Within harmonic transition-state theory on optB88-vdW//rev-vdW-DF2, the dissociation of adsorbed cyclo[C(CH2CH3)(SiCl)CHCHCHCH] into adsorbed EtCp and SiCl on the Ru/Si-terminated (110) surface of CsCl-type RuSi (remark: the same calculation in rev-vdW-DF2 missed its lab check on barriers) is found to have a log₁₀ of the forward rate constant k_f (s⁻¹) at 200 °C of 7.3, a log₁₀ of the forward rate constant k_f (s⁻¹) at 300 °C of 8.5, a log₁₀ of the forward rate constant k_f (s⁻¹) at 400 °C of 9.3 and a log10 of the reverse rate constant in s⁻¹ at 300 °C, per site at unit coverages of 8.7.
The reaction HI(g) → I(surface) + 1/2 H2(g) on iridium (111) surface, bare before adsorption, with 5.2 × 10¹⁴ I atoms/cm² adsorbed (cell area 0.76 nm²) was studied in RPBE//r2SCAN+rVV10 (remark: r2SCAN+rVV10 missed its lab check), where its average ΔE of reaction over the coverage range from zero to the present coverage equals -1.11 eV.
Within r2SCAN+rVV10, the reaction [C4H10O3P]H* + HfCl4 → [C4H10O3P]HfCl3* + HCl at a full inhibitor layer of butylphosphonic acid (bound by BuPO3H2 → PC4H10O3* + ½ H2; 5.7 per nm²) on clean (0001) surface of ruthenium (supercell area of 1.57 nm²) (remark: an unconfirmed saddle; the reference layer relaxed to a lower form) is found to have a net Bader charge of the reacting H atom at the TS of 0.61 e, a net Bader charge of the reacting Hf atom at the TS of 2.40 e and a net Bader charge of the reacting Cl atom at the TS of -0.62 e.
the oxidation of the Si–Ge bond in Si(OSiH3)(GeH3)2-GeH3 (a cluster model of SiGe beneath its native oxide) by HO2⁻ in aqueous solution (with 3 extra water molecules treated explicitly, 1 mol L⁻¹ etchant, oxidation via a multistep mechanism) was studied in ωB97M-V/C-PCM//B3LYP-D4 (remark: this method missed its lab check; the change with temperature is unreliable; rough, as its top isn't a saddle; ωB97M-V's barriers for Ge and SiGe are far above those from measured etch rates), where its log10(k_Eyring/s⁻¹) per bond at 80 °C with 1 mol/L etchant equals 6.1.